Computed values

| Crystal | Space group | System | Method | Remark | Result | measured |
|---|---|---|---|---|---|---|
| C16 Zr2Fe | - | Al at the Fe position (Al_Fe), on 1 of 8 sublattice sites | r2SCAN | - | near-Fermi-level density of states (DOS, window half-width ≈ 0.4 eV) 0.970 states/eV per atom | - |
| Zn6SeTe5 | #156 | neutral Te-site vacancy (V_Te) (site 4 of 5), 36-site supercell, all Δμ = 0 relative to the elemental phases | PET-OMat-S+D3(BJ) (machine-learned potential) | - | defect formation enthalpy ΔHf 3.1 eV | - |
| rock-salt ScBi | Fm-3m | - | LDA | - | near-Fermi-level density of states (DOS, window half-width ≈ 0.2 eV) 0.200 states/eV per atom; avg. Fermi velocity vF 6.351 10⁵ m/s | - |
| CoNiB | Ima2 | - | PBEsol | - | near-Fermi-level density of states (DOS, window half-width ≈ 0.4 eV) 1.106 states/eV per atom; spin polarization near EF -15.76 %; highest spin moment of any atom 0.273 μB | - |
| cubic ScN (110) surface | - | t_film = 6.3 Å | LDA | doubtful: it includes the strain energy of another functional's geometry | specific surface energy 2.9 J/m² | - |
| 2H-SnS2 | P-3m1 | sheet, 2 layers | rev-vdW-DF2 | - | computed bandgap energy 1.5 eV | SnS2 (P-3m1): band gap = 2.27 eV (monolayer) |
| AlIn3N4 | #221 | - | WC | - | computed bandgap energy 0.6 eV | - |
| NiFe (11-20) surface | #187 | t_film = 8.6 Å | r2SCAN | doubtful | spin polarization near EF -49.34 % | - |
| CrSBr | Pmmn | sheet, 2 layers | HSE06 | - | ionization potential (IP) 6.9 eV | - |
| LaNO4 | #141 | - | MACE-MPA-0 (machine-learned potential) | - | second-order elastic constant C44 28.42 GPa; ν (Hill average) 0.391; speed of sound (longitudinal, polycrystalline) 4.987 km s⁻¹; S-wave velocity of the polycrystalline material 2.113 km s⁻¹; Debye temperature derived from elastic moduli 304.9 K | - |
| NaYC2O6 | #5 | - | PBE | - | computed largest energy gap near the Fermi level 4.665 eV; computed electronic gap between occupied and empty levels 4.665 eV | - |
| InGa5Te6 | Cm | sheet, 2 layers | HSE06@PBE | - | computed bandgap energy 1.9 eV | - |